Computed values

isolated neutral Rh–Ba diatomic system, lowest electronic state found, classical scattering by the repulsive part of the potential, Rh striking Ba at rest, by laboratory energy
functional: scalar-relativistic r²SCAN
remark: not checked against measurements
nuclear stopping cross section at 175 eV: 438 eV Å²
nuclear stopping cross section at 525 eV: 891 eV Å²
nuclear stopping cross section at 1749 eV: 1720 eV Å²
nuclear stopping cross section at 5248 eV: 2790 eV Å²

isolated neutral N–Cs diatomic system, lowest electronic state found, classical scattering by the repulsive part of the potential, Cs striking N at rest, by laboratory energy
functional: scalar-relativistic r²SCAN
remark: not checked against measurements
nuclear stopping cross section at 1049 eV: 566 eV Å²
nuclear stopping cross section at 3147 eV: 1000 eV Å²
nuclear stopping cross section at 10489 eV: 1580 eV Å²
nuclear stopping cross section at 31466 eV: 2120 eV Å²

isolated neutral As–Ru diatomic system, lowest electronic state found, classical scattering by the repulsive part of the potential, Ru striking As at rest, by laboratory energy
functional: scalar-relativistic r²SCAN
remark: not checked against measurements
nuclear stopping cross section at 235 eV: 503 eV Å²
nuclear stopping cross section at 705 eV: 973 eV Å²
nuclear stopping cross section at 2349 eV: 1750 eV Å²
nuclear stopping cross section at 7047 eV: 2810 eV Å²

isolated neutral C–Nb diatomic system, lowest electronic state found, classical scattering by the repulsive part of the potential, C striking Nb at rest, by laboratory energy
functional: scalar-relativistic r²SCAN
remark: not checked against measurements
nuclear stopping cross section at 113 eV: 55.4 eV Å²
nuclear stopping cross section at 339 eV: 99.1 eV Å²
nuclear stopping cross section at 1129 eV: 154 eV Å²
nuclear stopping cross section at 3388 eV: 201 eV Å²